First-principles data

Q: What does PBEsol on r2SCAN geometries give for Ru substituting for Ta in tetragonal Ta4N3 (I4/mmm) (NaCl-type lattice with ordered vacancies, most favourable of the nonequivalent sites) (remark: not checked against measurements)?
A: The heat of solution of ruthenium (references: bulk Ru and bulk Ta) is 2.37 eV.

Q: What does RPBE on r2SCAN geometries give for Fe substituting for C in hexagonal Ti3SiC2 (P63/mmc) (remark: not checked against measurements)?
A: The defect formation energy of dissolved Fe, carbon chemical potential from diamond, Fe from its bulk is 4.66 eV.

Task: estimate the r²SCAN result for an extra Rb atom in porous organosilicate glass (SiCOH) with two methyl groups to three Si (charge +1, Fermi level at mid-gap, mean over cells' lowest sites) (remark: not checked against measurements; the glass is a bond-switching model).
Answer: dissolution energy relative to bulk Rb -1.80 eV and solution energy with a gas-phase Rb atom as reference -2.55 eV

Task: estimate the PBEsol on r2SCAN geometries result for K substituting for Si in orthorhombic IrSi (Pnma) (remark: not checked against measurements; may not be converged with the cell's size).
Answer: heat of solution of potassium (references: bulk K and bulk Si) 6.20 eV